Computed values

We ran r2SCAN+rVV10 on a slab model of the orthorhombic Pbcn ZrO₂ (001) surface (free-standing, 6 cation layers) (Miller indices referred to a 5.0 × 5.6 × 5.2 Å cell, 2 H₂O adsorbed per 28 Å² surface cell on each side) (remark: not checked against measurements; the Pbcn crystal isn't quite a minimum; it may have no barrier to the lower form; only metastable) and found that its mean cation Bader charge QB in cation layer 1 from the surface, averaged over the upper and lower faces is 2.70 e, its mean cation Bader charge QB in cation layer 2 from the surface, averaged over the upper and lower faces is 2.69 e and its mean cation Bader charge QB in cation layer 3 from the surface, averaged over the upper and lower faces is 2.69 e.